amorphous GaZnO_x (Ga/Zn = 2/1), O atom (bonded to 3 Ga; 3.03 Å from the defect) at an O vacancy holding one H (charge +1; as H on metal; the missing O was bonded to 2 Ga and 2 Zn; nearest metals Ga at 2.2 Å, Zn at 2.4 Å, Ga at 2.4 Å, Zn at 2.6 Å and Ga at 3.5 Å)
functional: LAK on r²SCAN geometries
remark: such values missed their lab check; a learned potential made the glass
C_Q(¹⁷O): 5.97 MHz

amorphous InZnO_x (In/Zn = 2/1), O atom (bonded to 3 In; 3.57 Å from the defect) at an O vacancy holding two H (charge +2; as one H on metal and a hydroxyl; the missing O was bonded to 3 In and 1 Zn; nearest metals In at 2.1 Å, In at 2.1 Å, In at 2.6 Å, Zn at 2.9 Å and In at 3.2 Å)
functional: HSE06 on r²SCAN geometries
remark: such values missed their lab check; a learned potential made the glass
C_Q(¹⁷O): 4.48 MHz

amorphous InGaO_x (In/Ga = 1/5), O atom (bonded to 1 In and 2 Ga; 3.96 Å from the defect) at an O vacancy holding one H (charge -1; as H on metal; the missing O was bonded to 3 Ga; nearest metals Ga at 1.8 Å, Ga at 1.8 Å, Ga at 2.6 Å, Ga at 3.4 Å and Ga at 3.5 Å)
functional: LAK on r²SCAN geometries
remark: such values missed their lab check; a learned potential made the glass; metals trap two of the electrons, and in HSE06 such forms are almost never as stable as charge +1; includes a lasting rearrangement of the glass
C_Q(¹⁷O): 4.78 MHz

non-crystalline InGaZnO4, O atom (bonded to 1 In and 2 Ga; 3.30 Å from the defect) at interstitial H (charge -1; as a hydroxyl; nearest metals Ga at 2.6 Å, Ga at 2.7 Å, In at 2.9 Å, Ga at 3.0 Å and Ga at 3.4 Å)
functional: r²SCAN
remark: such values missed their lab check; a learned potential made the glass; metals trap two of the electrons, and in HSE06 such forms are almost never as stable as charge +1; includes a lasting rearrangement of the glass
C_Q(¹⁷O): 5.22 MHz
η (EFG): 0.68

amorphous multicomponent oxide with In, Ga and Zn cations in a mole ratio of 4:1:1, O atom (bonded to 3 In; 3.42 Å from the defect) at interstitial H (charge -1; as H on metal; nearest metals Ga at 1.6 Å, Zn at 1.8 Å, In at 2.5 Å, Zn at 2.7 Å and Ga at 3.1 Å)
functional: LAK on r²SCAN geometries
remark: such values missed their lab check; a learned potential made the glass; usually not the lowest form at this charge; includes a lasting rearrangement of the glass
C_Q(¹⁷O): 4.91 MHz

amorphous Ga2O3, O atom (bonded to 3 Ga; 2.96 Å from the defect) at an O vacancy (charge +2; the missing O was bonded to 3 Ga; nearest metals Ga at 1.7 Å, Ga at 2.0 Å, Ga at 2.8 Å, Ga at 3.3 Å and Ga at 3.3 Å)
functional: r²SCAN
remark: such values missed their lab check; a learned potential made the glass; includes a lasting rearrangement of the glass
C_Q(¹⁷O): 4.33 MHz
η (EFG): 0.11

amorphous Ga-Zn oxide (Ga:Zn = 1:2), O atom (bonded to 2 Ga and 1 Zn at 1.82 to 1.93 Å), defect-free, quenched sample 6
functional: r²SCAN
remark: such values missed their lab check; a learned potential made the glass
C_Q(¹⁷O): 5.24 MHz
η (EFG): 0.38

amorphous multicomponent oxide with In, Ga and Zn cations in a mole ratio of 2:1:1, O atom (neighbours In at 2.00 Å (which has 4 O), In at 2.08 Å (6 O), In at 2.14 Å (4 O); 3.24 Å from the defect) at an O vacancy holding one H (charge -1; as H on metal; the missing O was bonded to 3 In and 1 Zn; nearest metals Zn at 1.7 Å, In at 1.9 Å, In at 2.0 Å, In at 2.4 Å and Ga at 3.7 Å)
functional: LAK on r²SCAN geometries
remark: such values missed their lab check; a learned potential made the glass; it may ionize in a larger cell; metals trap two of the electrons, and in HSE06 such forms are almost never as stable as charge +1; the sign means little, as η is near 1
C_Q(¹⁷O): -5.17 MHz
η (EFG): 0.89

amorphous In-Ga-Zn oxide (In:Ga:Zn = 1:3:2), O atom (bonded to 1 In, 1 Ga and 2 Zn; 3.79 Å from the defect) at interstitial H (charge -1; as a hydroxyl; nearest metals Ga at 2.5 Å, Zn at 2.5 Å, Zn at 2.6 Å, Ga at 2.7 Å and In at 2.9 Å)
functional: HSE06 on r²SCAN geometries
remark: such values missed their lab check; a learned potential made the glass; metals trap two of the electrons, and in HSE06 such forms are almost never as stable as charge +1; includes a lasting rearrangement of the glass
C_Q(¹⁷O): -4.46 MHz

amorphous InZnO_x (In/Zn = 1/3), O atom (bonded to 2 In and 2 Zn; 2.91 Å from the defect) at an O vacancy holding one H (charge +1; as H on metal; the missing O was bonded to 1 In and 3 Zn; nearest metals Zn at 1.7 Å, Zn at 2.2 Å, In at 2.2 Å, Zn at 2.5 Å and Zn at 3.2 Å)
functional: r²SCAN
remark: such values missed their lab check; a learned potential made the glass
C_Q(¹⁷O): 2.30 MHz
η (EFG): 0.62

amorphous InGaO_x (In/Ga = 2/1), O atom (bonded to 3 In; 3.34 Å from the defect) at an O vacancy holding one H (charge +1; as H on metal; the missing O was bonded to 2 In and 1 Ga; nearest metals Ga at 2.0 Å, In at 2.1 Å, In at 2.2 Å, In at 3.4 Å and In at 3.6 Å)
functional: LAK on r²SCAN geometries
remark: such values missed their lab check; a learned potential made the glass; includes a lasting rearrangement of the glass
C_Q(¹⁷O): 3.84 MHz

amorphous multicomponent oxide with In, Ga and Zn cations in a mole ratio of 3:1:1, O atom (bonded to 2 In and 2 Ga; 3.80 Å from the defect) at interstitial H (charge -1; as H on metal; nearest metals Zn at 1.7 Å, In at 1.8 Å, Zn at 2.8 Å, Ga at 3.1 Å and In at 3.2 Å)
functional: r²SCAN
remark: such values missed their lab check; a learned potential made the glass; usually not the lowest form at this charge
C_Q(¹⁷O): 4.51 MHz
η (EFG): 0.44

amorphous In-Zn oxide (In:Zn = 1:1), O atom (bonded to 2 In and 2 Zn at 1.96 to 2.24 Å), defect-free, quenched sample 5
functional: r²SCAN
remark: such values missed their lab check; a learned potential made the glass
C_Q(¹⁷O): -3.41 MHz
η (EFG): 0.59

amorphous multicomponent oxide with In, Ga and Zn cations in a mole ratio of 1:3:6, O atom (bonded to 2 In and 2 Zn; 3.51 Å from the defect) at interstitial H (charge -1; as a hydroxyl; nearest metals Zn at 2.5 Å, Zn at 2.6 Å, In at 2.7 Å, In at 2.8 Å and In at 3.1 Å)
functional: r²SCAN
remark: such values missed their lab check; a learned potential made the glass; metals trap two of the electrons, and in HSE06 such forms are almost never as stable as charge +1
C_Q(¹⁷O): 3.32 MHz
η (EFG): 0.23

amorphous InGaO_x (In/Ga = 1/2), O atom (bonded to 2 In and 1 Ga at 1.87 to 2.11 Å), defect-free, quenched sample 8
functional: HSE06 on r²SCAN geometries
remark: such values missed their lab check; a learned potential made the glass
C_Q(¹⁷O): 5.69 MHz

amorphous multicomponent oxide with In, Ga and Zn cations in a mole ratio of 3:2:1, O atom (bonded to 3 In and 1 Zn; 3.07 Å from the defect) at an O vacancy (charge 0; the missing O was bonded to 2 In and 1 Ga; nearest metals In at 1.5 Å, In at 1.8 Å, Ga at 2.2 Å, In at 3.6 Å and Ga at 3.7 Å)
functional: LAK on r²SCAN geometries
remark: such values missed their lab check; a learned potential made the glass; the structure isn't a minimum in HSE06
C_Q(¹⁷O): -3.08 MHz

amorphous In-Ga-Zn oxide (In:Ga:Zn = 1:4:1), O atom (bonded to 2 Ga and 1 Zn; 3.87 Å from the defect) at an O vacancy holding two H (charge +2; as one H on metal and a hydroxyl; the missing O was bonded to 1 In, 1 Ga and 1 Zn; nearest metals Ga at 2.1 Å, Zn at 2.2 Å, In at 2.7 Å, Ga at 2.8 Å and Zn at 3.1 Å)
functional: HSE06 on r²SCAN geometries
remark: such values missed their lab check; a learned potential made the glass
C_Q(¹⁷O): 6.41 MHz

amorphous In-Zn oxide (In:Zn = 1:2), O atom (bonded to 3 In; 3.75 Å from the defect) at an O vacancy holding one H (charge -1; as H on metal; the missing O was bonded to 2 In and 2 Zn; nearest metals Zn at 1.9 Å, In at 1.9 Å, Zn at 2.4 Å, In at 2.6 Å and Zn at 3.0 Å)
functional: HSE06 on r²SCAN geometries
remark: such values missed their lab check; a learned potential made the glass; it may ionize in a larger cell; metals trap two of the electrons, and in HSE06 such forms are almost never as stable as charge +1
C_Q(¹⁷O): 4.32 MHz

non-crystalline In2O3, O atom (bonded to 4 In; 2.63 Å from the defect) at an O vacancy holding one H (charge -1; as H on metal; the missing O was bonded to 4 In; nearest metals In at 1.9 Å, In at 2.2 Å, In at 2.4 Å, In at 2.4 Å and In at 3.4 Å)
functional: HSE06 on r²SCAN geometries
remark: such values missed their lab check; a learned potential made the glass; it may ionize in a larger cell; metals trap two of the electrons, and in HSE06 such forms are almost never as stable as charge +1; includes a lasting rearrangement of the glass
C_Q(¹⁷O): -1.44 MHz

amorphous In-Zn oxide (In:Zn = 5:1), O atom (of a hydroxyl; neighbours In at 2.26 Å (which has 6 O), In at 2.30 Å (5 O), In at 2.33 Å (6 O); H at 1.007 Å; 1.01 Å from the defect) at interstitial H (charge +1; as a hydroxyl; nearest metals In at 2.6 Å, In at 2.7 Å, In at 2.8 Å, In at 2.9 Å and In at 3.0 Å)
functional: HSE06 on r²SCAN geometries
remark: such values missed their lab check; a learned potential made the glass; the sign means little, as η is near 1
C_Q(¹⁷O): -2.82 MHz
η (EFG): 0.97

amorphous In-Ga-Zn oxide (In:Ga:Zn = 10:1:1), O atom (bonded to 3 In and 1 Zn; 2.81 Å from the defect) at an O vacancy holding two H (charge +2; as one H on metal and a hydroxyl; the missing O was bonded to 3 In and 1 Ga; nearest metals Ga at 1.8 Å, In at 2.2 Å, In at 2.5 Å, In at 2.8 Å and In at 3.6 Å)
functional: r²SCAN
remark: such values missed their lab check; a learned potential made the glass; includes a lasting rearrangement of the glass; the sign means little, as η is near 1
C_Q(¹⁷O): 1.08 MHz
η (EFG): 0.97

amorphous multicomponent oxide with In, Ga and Zn cations in a mole ratio of 3:1:2, O atom (bonded to 1 In, 1 Ga and 1 Zn; 2.73 Å from the defect) at an O vacancy with one H 2.1 Å away (charge -1; as H on metal; the missing O was bonded to 3 In; the metals nearest to the vacant site are In at 1.8 Å, In at 2.1 Å, In at 2.5 Å, In at 3.7 Å and In at 3.7 Å)
functional: HSE06 on r²SCAN geometries
remark: such values missed their lab check; a learned potential made the glass; the structure isn't a minimum in HSE06; it may ionize in a larger cell; metals trap two of the electrons, and in HSE06 such forms are almost never as stable as charge +1; the sign means little, as η is near 1
C_Q(¹⁷O): 4.71 MHz

amorphous multicomponent oxide with In, Ga and Zn cations in a mole ratio of 1:1:2, O atom (bonded to 2 Ga and 1 Zn; 3.29 Å from the defect) at an O vacancy (charge +2; the missing O was bonded to 1 In, 1 Ga and 1 Zn; nearest metals In at 2.2 Å, Ga at 2.3 Å, Zn at 2.4 Å, Zn at 3.2 Å and Zn at 3.3 Å)
functional: HSE06 on r²SCAN geometries
remark: such values missed their lab check; a learned potential made the glass
C_Q(¹⁷O): 3.21 MHz

amorphous InGaO_x (In/Ga = 1/1), O atom (bonded to 2 In and 1 Ga at 1.86 to 2.18 Å), defect-free, quenched sample 7
functional: r²SCAN
remark: such values missed their lab check; a learned potential made the glass
C_Q(¹⁷O): 5.03 MHz
η (EFG): 0.48